Relaxed structures from a DFT study of interstitial Cu at the In core of the Lomer edge dislocation in InP (F-43m)

They can include metastable forms and reference structures, such as a clean host or a free molecule. Learned potentials proposed many of the starting structures, and made any amorphous part.

The defect in the dipole's cell (CuIn280P280), relaxed in r2SCAN:
561
Lattice="20.6708 -20.9767 -2.0937 20.6722 20.9767 2.0832 0 0 16.707" pbc="T T T"
In 9.562 -1.159 -0.097
In 12.472 -1.153 -0.101
In 20.687 -18.764 -0.003
P 22.843 -17.256 -0.002
P 18.723 -17.201 -0.005
In 21.257 -12.768 -0.004
In 25.391 -12.808 -0.001
In 17.204 -12.644 -0.007
In 13.129 -12.448 -0.008
P 27.555 -11.367 -0.001
P 23.345 -11.264 -0.003
P 19.277 -11.196 -0.006
P 11.021 -11.092 -0.01
P 15.228 -11.095 -0.009
In 8.944 -6.925 -0.012
In 13.097 -6.924 -0.014
In 17.189 -6.825 -0.006
In 21.211 -6.747 -0.004
In 25.369 -6.746 -0.003
In 29.59 -6.669 -0.002
In 33.795 -6.668 -0.002
P 11.02 -5.546 -0.018
P 6.937 -5.426 -0.009
P 15.104 -5.425 -0.01
P 19.134 -5.233 -0.002
P 23.247 -5.234 -0.003
P 27.423 -5.187 -0.003
P 35.961 -5.186 -0.005
P 31.692 -5.078 -0.004
In 5.614 -0.877 0.016
In 16.422 -0.874 0.012
In 1.52 -0.776 0.002
In 20.52 -0.776 -0.003
In 24.709 -0.741 -0.003
In 28.969 -0.654 -0.006
In 34.416 -0.654 -0.007
In 38.676 -0.74 -0.008
In 11.021 -4.121 2.05
In 7.092 -3.968 2.046
In 14.949 -3.965 2.044
P 9.119 -2.51 2.021
P 12.921 -2.508 2.016
P 20.217 -20.209 2.085
In 23.112 -15.783 2.087
In 18.999 -15.738 2.084
P 25.271 -14.315 2.087
P 21.105 -14.243 2.085
P 17.112 -14.077 2.082
In 23.366 -9.763 2.086
In 27.552 -9.813 2.088
In 11.021 -9.692 2.079
In 15.216 -9.693 2.079
In 19.292 -9.75 2.083
P 8.922 -8.321 2.079
P 13.119 -8.321 2.078
P 25.457 -8.267 2.086
P 17.265 -8.247 2.08
P 21.315 -8.223 2.085
P 29.621 -8.226 2.087
In 18.917 -3.779 2.092
In 23.031 -3.748 2.086
In 27.274 -3.671 2.086
In 36.11 -3.671 2.083
In 31.692 -3.523 2.085
P 5.232 -2.293 2.11
P 16.808 -2.291 2.106
P 20.894 -2.229 2.087
P 25.057 -2.213 2.086
P 38.327 -2.213 2.081
P 29.367 -2.12 2.083
P 34.017 -2.119 2.082
In 8.474 2.019 2.119
In 13.571 2.016 2.115
In 4.186 2.18 2.095
In 17.857 2.18 2.091
In 22.027 2.212 2.086
In 26.104 2.252 2.083
In 37.282 2.252 2.079
In 29.918 2.755 2.08
In 33.469 2.755 2.077
P 11.022 3.17 2.122
P 6.436 3.614 2.098
P 15.607 3.614 2.096
P 19.871 3.72 2.088
P 23.991 3.775 2.083
P 27.812 4.073 2.08
P 35.574 4.074 2.076
P 31.693 4.471 2.077
In 8.945 7.994 2.099
In 13.099 7.995 2.099
In 17.324 8.169 2.092
In 21.457 8.208 2.085
In 25.51 8.332 2.081
In 29.585 8.528 2.076
P 11.022 9.587 2.095
P 15.16 9.61 2.093
P 19.369 9.712 2.088
P 23.438 9.78 2.083
P 27.486 9.881 2.076
In 17.345 14.23 2.089
In 21.502 14.229 2.086
In 25.524 14.151 2.08
P 19.466 15.743 2.087
P 23.579 15.743 2.086
P 11.021 -5.512 4.146
P 6.95 -5.395 4.138
P 15.09 -5.394 4.136
In 20.692 -18.764 4.173
P 22.849 -17.259 4.173
P 18.726 -17.202 4.172
In 21.257 -12.768 4.173
In 25.391 -12.808 4.176
In 17.203 -12.644 4.17
In 13.129 -12.448 4.169
P 27.554 -11.366 4.178
P 23.345 -11.264 4.174
P 19.276 -11.197 4.17
P 11.021 -11.092 4.168
P 15.227 -11.094 4.168
In 8.951 -6.903 4.157
In 13.091 -6.902 4.156
In 17.169 -6.808 4.154
In 21.208 -6.747 4.175
In 25.368 -6.747 4.176
In 29.589 -6.67 4.176
In 33.795 -6.67 4.176
P 19.131 -5.235 4.178
P 23.245 -5.235 4.174
P 27.423 -5.187 4.175
P 35.962 -5.187 4.172
P 31.692 -5.079 4.174
In 9.654 -1.193 4.161
In 12.389 -1.195 4.159
In 1.547 -0.771 4.179
In 5.699 -0.845 4.189
In 16.342 -0.844 4.186
In 20.494 -0.771 4.174
In 24.699 -0.74 4.173
In 28.965 -0.654 4.171
In 34.42 -0.653 4.17
In 38.686 -0.739 4.168
P 7.913 0.617 4.191
P 14.128 0.617 4.189
P 3.734 0.737 4.182
P 18.308 0.736 4.177
P 22.496 0.767 4.174
P 26.701 0.833 4.171
P 36.684 0.834 4.168
P 30.577 1.374 4.168
P 32.809 1.375 4.166
In 11.021 4.79 4.205
In 6.644 5.106 4.188
In 15.4 5.105 4.186
In 19.602 5.193 4.177
In 23.716 5.238 4.172
In 27.699 5.506 4.169
In 35.687 5.506 4.165
In 31.693 5.823 4.166
P 8.92 6.425 4.188
P 13.124 6.425 4.187
P 17.443 6.661 4.179
P 21.61 6.733 4.174
P 25.602 6.899 4.169
P 29.59 7.138 4.165
P 33.796 7.138 4.164
In 11.022 11.154 4.184
In 15.162 11.164 4.182
In 19.348 11.213 4.176
In 23.421 11.227 4.171
In 27.498 11.283 4.165
P 17.257 12.71 4.178
P 25.448 12.729 4.166
P 13.093 12.751 4.181
P 21.398 12.753 4.175
In 19.682 17.228 4.176
In 23.795 17.197 4.18
P 21.819 18.748 4.176
P 8.923 -8.307 6.246
P 13.118 -8.307 6.245
P 17.259 -8.234 6.245
In 11.021 -4.117 6.244
In 14.981 -4.009 6.248
P 9.07 -2.568 6.233
P 12.971 -2.569 6.233
In 25.544 14.168 6.241
P 20.219 -20.21 6.261
In 23.113 -15.784 6.261
In 18.999 -15.738 6.26
P 25.273 -14.318 6.263
P 21.106 -14.244 6.261
P 17.112 -14.077 6.258
In 23.365 -9.763 6.262
In 27.554 -9.817 6.268
In 11.021 -9.681 6.251
In 15.212 -9.685 6.252
In 19.284 -9.742 6.253
P 25.458 -8.269 6.264
P 21.314 -8.224 6.262
P 29.622 -8.228 6.266
In 7.061 -4.009 6.25
In 18.91 -3.768 6.263
In 23.028 -3.746 6.261
In 27.272 -3.67 6.262
In 36.112 -3.669 6.26
In 31.692 -3.522 6.261
P 5.243 -2.284 6.269
P 16.798 -2.284 6.266
P 20.892 -2.225 6.262
P 25.054 -2.212 6.262
P 38.33 -2.212 6.257
P 29.366 -2.119 6.26
P 34.018 -2.118 6.259
In 8.495 2.012 6.277
In 13.548 2.011 6.275
In 4.197 2.182 6.27
In 17.846 2.182 6.266
In 22.022 2.212 6.262
In 26.102 2.252 6.26
In 37.284 2.252 6.256
In 29.917 2.754 6.257
In 33.47 2.755 6.254
P 11.022 3.19 6.285
P 6.449 3.607 6.27
P 15.594 3.607 6.268
P 19.865 3.717 6.264
P 23.988 3.773 6.26
P 27.812 4.072 6.257
P 35.575 4.073 6.254
P 31.693 4.47 6.254
In 8.944 7.997 6.276
In 13.1 7.996 6.275
In 17.323 8.168 6.268
In 21.457 8.208 6.262
In 25.511 8.332 6.257
In 29.586 8.529 6.254
P 11.022 9.587 6.273
P 15.16 9.611 6.271
P 19.369 9.711 6.264
P 23.438 9.78 6.259
P 27.487 9.882 6.254
In 17.346 14.23 6.267
In 21.505 14.229 6.264
P 19.468 15.742 6.265
P 23.582 15.741 6.266
In 20.689 -18.765 8.349
P 22.847 -17.259 8.349
P 18.725 -17.202 8.348
In 21.254 -12.765 8.346
In 17.201 -12.64 8.344
In 13.127 -12.443 8.343
P 19.273 -11.191 8.342
P 11.021 -11.084 8.34
P 15.226 -11.089 8.34
In 8.95 -6.91 8.34
In 13.092 -6.91 8.339
In 17.186 -6.826 8.342
In 21.209 -6.745 8.349
P 11.021 -5.526 8.332
P 6.933 -5.425 8.34
P 15.108 -5.424 8.339
P 19.132 -5.234 8.348
P 23.246 -5.234 8.349
P 35.962 -5.186 8.348
In 9.652 -1.22 8.327
In 12.391 -1.22 8.327
In 20.491 -0.771 8.35
In 24.697 -0.739 8.349
In 28.965 -0.654 8.348
In 34.42 -0.653 8.346
In 38.688 -0.739 8.345
P 22.494 0.766 8.35
P 26.7 0.833 8.348
P 36.685 0.834 8.344
P 30.577 1.373 8.345
P 32.809 1.374 8.343
In 23.716 5.238 8.348
In 27.7 5.506 8.345
In 35.687 5.507 8.341
In 31.693 5.823 8.343
P 21.609 6.732 8.349
P 25.602 6.899 8.346
P 29.59 7.138 8.342
P 33.796 7.138 8.341
In 23.429 11.234 8.341
In 27.502 11.292 8.338
P 25.455 12.742 8.331
In 25.391 -12.809 8.35
P 27.559 -11.374 8.358
P 23.345 -11.265 8.35
In 25.368 -6.746 8.351
In 29.59 -6.668 8.352
In 33.795 -6.668 8.352
P 27.423 -5.186 8.351
P 31.692 -5.078 8.35
In 1.55 -0.771 8.355
In 5.705 -0.849 8.354
In 16.336 -0.85 8.351
P 7.922 0.607 8.352
P 14.12 0.607 8.35
P 3.739 0.734 8.355
P 18.303 0.733 8.35
In 11.022 4.792 8.366
In 6.644 5.101 8.357
In 15.399 5.1 8.355
In 19.601 5.192 8.352
P 8.919 6.423 8.365
P 13.124 6.423 8.364
P 17.441 6.658 8.355
In 11.022 11.15 8.363
In 15.16 11.159 8.361
In 19.348 11.213 8.352
P 13.092 12.748 8.359
P 17.256 12.707 8.356
P 21.399 12.752 8.351
In 19.685 17.231 8.352
In 23.803 17.209 8.351
P 21.821 18.751 8.351
P 20.212 -20.21 10.437
In 23.11 -15.782 10.434
In 18.997 -15.736 10.435
P 25.271 -14.316 10.438
P 21.103 -14.24 10.435
P 17.111 -14.074 10.432
In 23.367 -9.763 10.438
In 27.554 -9.816 10.442
In 11.021 -9.686 10.431
In 15.215 -9.689 10.431
In 19.292 -9.75 10.435
P 8.921 -8.315 10.429
P 13.12 -8.315 10.428
P 25.459 -8.269 10.439
P 17.267 -8.246 10.433
P 21.316 -8.224 10.437
P 29.622 -8.227 10.441
In 11.02 -4.124 10.423
In 7.061 -4.009 10.431
In 14.98 -4.008 10.429
In 18.914 -3.773 10.436
In 23.03 -3.747 10.437
In 27.273 -3.67 10.438
In 36.111 -3.67 10.436
In 31.692 -3.522 10.438
P 9.073 -2.57 10.42
P 12.967 -2.569 10.42
P 5.236 -2.292 10.434
P 16.803 -2.29 10.433
P 20.894 -2.227 10.436
P 25.056 -2.213 10.438
P 38.328 -2.212 10.433
P 29.366 -2.119 10.436
P 34.017 -2.118 10.435
In 8.477 2 10.435
In 13.568 1.997 10.436
In 4.19 2.177 10.443
In 17.852 2.177 10.439
In 22.025 2.211 10.438
In 26.103 2.251 10.436
In 37.283 2.252 10.432
In 29.918 2.754 10.434
In 33.469 2.755 10.431
P 11.022 3.154 10.44
P 6.442 3.604 10.443
P 15.601 3.604 10.441
P 19.867 3.717 10.44
P 23.99 3.774 10.436
P 27.812 4.072 10.434
P 35.575 4.073 10.43
P 31.693 4.471 10.431
In 17.323 8.168 10.442
In 21.46 8.211 10.435
In 25.513 8.336 10.431
In 29.587 8.534 10.428
P 19.369 9.711 10.44
P 23.441 9.785 10.431
P 27.488 9.888 10.426
In 17.345 14.23 10.442
In 21.503 14.231 10.438
In 25.527 14.15 10.429
P 19.467 15.743 10.439
P 23.581 15.742 10.435
In 8.95 7.982 10.458
In 13.093 7.981 10.458
P 11.022 9.581 10.454
P 15.155 9.602 10.452
In 20.678 -18.765 12.525
P 22.829 -17.252 12.525
P 18.718 -17.199 12.524
In 21.258 -12.769 12.525
In 25.393 -12.809 12.528
In 17.204 -12.644 12.522
In 13.129 -12.446 12.521
P 27.559 -11.372 12.53
P 23.347 -11.265 12.527
P 19.277 -11.196 12.524
P 11.021 -11.091 12.518
P 15.228 -11.093 12.519
In 8.947 -6.915 12.519
In 13.094 -6.914 12.518
In 17.187 -6.826 12.522
In 21.211 -6.747 12.525
In 25.369 -6.746 12.527
In 29.59 -6.668 12.528
In 33.795 -6.668 12.528
P 11.02 -5.533 12.511
P 6.933 -5.424 12.522
P 15.107 -5.422 12.521
P 19.134 -5.235 12.524
P 23.247 -5.234 12.525
P 27.423 -5.186 12.527
P 35.961 -5.186 12.524
P 31.692 -5.078 12.526
In 9.65 -1.208 12.501
In 12.393 -1.207 12.502
In 5.676 -0.868 12.522
In 16.362 -0.864 12.52
In 1.538 -0.775 12.53
In 20.502 -0.775 12.526
In 24.702 -0.741 12.526
In 28.967 -0.654 12.524
In 34.418 -0.654 12.523
In 38.682 -0.74 12.521
P 7.889 0.587 12.508
P 14.15 0.591 12.513
P 3.725 0.731 12.53
P 18.317 0.731 12.525
P 22.501 0.766 12.526
P 26.704 0.833 12.524
P 36.682 0.834 12.521
P 30.577 1.374 12.522
P 32.809 1.375 12.519
In 11.023 4.733 12.508
In 6.64 5.1 12.524
In 15.405 5.099 12.524
In 19.605 5.194 12.525
In 23.718 5.239 12.523
In 27.7 5.508 12.52
In 35.686 5.509 12.517
In 31.693 5.825 12.518
P 17.444 6.66 12.53
P 21.611 6.736 12.524
P 25.603 6.902 12.52
P 29.591 7.141 12.516
P 33.796 7.141 12.515
In 11.022 11.153 12.538
In 15.161 11.161 12.535
In 19.347 11.213 12.528
In 23.421 11.226 12.523
In 27.498 11.287 12.517
P 13.092 12.75 12.534
P 17.255 12.708 12.531
P 25.447 12.73 12.519
P 21.397 12.752 12.526
In 19.683 17.23 12.527
In 23.798 17.202 12.523
P 21.819 18.749 12.525
P 8.931 6.394 12.555
P 13.114 6.394 12.555
P 20.199 -20.207 14.615
In 23.111 -15.783 14.616
In 18.998 -15.738 14.614
P 25.271 -14.316 14.617
P 21.104 -14.242 14.615
P 17.112 -14.076 14.611
In 23.367 -9.763 14.615
In 27.553 -9.815 14.617
In 11.021 -9.692 14.608
In 15.218 -9.693 14.609
In 19.293 -9.75 14.613
P 8.92 -8.322 14.605
P 13.121 -8.322 14.604
P 25.458 -8.268 14.615
P 17.267 -8.246 14.612
P 21.316 -8.224 14.614
P 29.621 -8.226 14.617
In 11.02 -4.144 14.606
In 7.049 -4.013 14.613
In 14.991 -4.011 14.613
In 18.921 -3.777 14.613
In 23.034 -3.749 14.614
In 27.275 -3.671 14.615
In 36.109 -3.671 14.612
In 31.692 -3.523 14.614
P 9.078 -2.582 14.577
P 12.961 -2.581 14.578
P 5.228 -2.293 14.617
P 16.811 -2.291 14.614
P 20.899 -2.229 14.614
P 25.059 -2.213 14.615
P 38.325 -2.213 14.61
P 29.367 -2.119 14.613
P 34.016 -2.119 14.612
In 8.326 1.939 14.625
In 13.701 1.955 14.624
In 4.16 2.175 14.619
In 17.883 2.175 14.615
In 22.036 2.211 14.615
In 26.108 2.252 14.613
In 37.279 2.252 14.609
In 29.918 2.755 14.61
In 33.469 2.756 14.607
P 6.398 3.628 14.623
P 15.647 3.626 14.621
P 19.885 3.724 14.615
P 23.997 3.777 14.612
P 27.814 4.074 14.609
P 35.573 4.075 14.605
P 31.693 4.472 14.607
In 8.95 7.987 14.633
In 13.095 7.988 14.632
In 17.322 8.167 14.62
In 21.457 8.207 14.614
In 25.51 8.332 14.61
In 29.585 8.53 14.606
P 11.022 9.584 14.627
P 15.156 9.604 14.623
P 19.368 9.711 14.617
P 23.437 9.78 14.612
P 27.486 9.883 14.605
In 25.525 14.15 14.608
In 17.344 14.23 14.618
In 21.501 14.229 14.614
P 19.465 15.742 14.615
P 23.578 15.741 14.611
P 11.031 3.08 14.723
Cu 11.011 0.985 15.616
P 14.241 0.625 16.745
P 3.692 0.743 16.712
P 18.349 0.743 16.708
P 22.513 0.769 16.704
P 26.708 0.834 16.701
P 36.677 0.835 16.698
P 30.577 1.375 16.698
P 32.809 1.375 16.696
In 6.643 5.106 16.722
In 15.403 5.105 16.718
In 19.604 5.193 16.707
In 23.717 5.238 16.702
In 27.7 5.506 16.698
In 35.687 5.507 16.695
In 31.693 5.824 16.695
P 8.925 6.414 16.719
P 13.122 6.416 16.719
P 17.445 6.661 16.71
P 21.611 6.734 16.703
P 25.603 6.9 16.699
P 29.59 7.138 16.694
P 33.796 7.139 16.693
In 11.022 11.154 16.714
In 15.161 11.162 16.71
In 19.347 11.213 16.706
In 23.421 11.226 16.701
In 27.495 11.283 16.694
P 17.256 12.708 16.707
P 25.447 12.73 16.698
P 13.093 12.75 16.71
P 21.397 12.752 16.704
In 19.678 17.228 16.704
In 23.791 17.198 16.7
P 21.814 18.747 16.702
P 7.797 0.622 16.753
In 11.025 4.774 16.767
